At the vdW-DF2 level, YRhNiB2C [I-4m2] shows a density of states within about 0.4 eV of the Fermi level of 0.219 states/eV per atom.
Experimentally, ScGe2 (ZrSi2 type) has a band gap of 0 eV (a metal, no gap). At the HSE06 level, ScGe2 [P21/m] shows a calculated band gap of 0.00 eV.
According to LDA, the (110) face of Si2CGe [No. 42] (slab thickness = 9.7 Å) has an electron affinity of 4.61 eV.
At the LDA+U level, the (11-20) face of Ba2Zn2O2SeTe [No. 156] (slab thickness = 10.5 Å) (remark: doubtful: it includes the strain energy of another functional's geometry) shows a surface energy of 0.49 J/m2.
According to r²SCAN, hafnium substituting for tantalum (Hf(Ta)) in ScTaRuFe [No. 216] (1 in every 8 substituted) has a substitution energy of -0.51 eV.
As measured, MgTiO3 (R-3) has a formation enthalpy of -1571.1 kJ/mol (298 K). According to RPA@r2SCAN, ilmenite magnesium titanate (remark: doubtful: it includes the strain energy of another functional's geometry) has a formation energy of -3.19 eV/atom.
According to HSE06, the (110) face of MgSc2Ir [No. 123] (slab thickness = 17.6 Å) has a work function of 3.53 eV.
According to GGA-PBEsol, a (0001) film of BaPb3 (about 14 Å thick, with Sn for the outermost Pb) has a mean distance to the nearest neighbour of 3.279 Å, a height between the outermost atoms of 11.15 Å and a distance from a replaced site to the nearest atom of the rest of the film of 3.232 Å.
According to LDA, arsenic substituting for tin (As(Sn)) (next to 1 Ge and 3 Si) in SnGeSi4 [No. 156] (1 in every 6 substituted) has a calculated gap between filled and empty levels of 0.000 eV.
According to MACE-MPA-0 (machine-learned potential), the (001) face of perovskite NaCoF3 (slab thickness = 10.7 Å) (remark: not the ground state) has a surface energy of 0.55 J/m2.
At the r²SCAN level, W5Ag3 [No. 71] shows a formation energy of 0.69 eV/atom.
According to GGA-PBEsol, a neutral aluminum antisite on the strontium site (Al(Sr)) in Sr2Pt3NiAl4 [No. 115] (30-atom supercell) has a density of states within about 0.4 eV of the Fermi level of 0.529 states/eV per atom.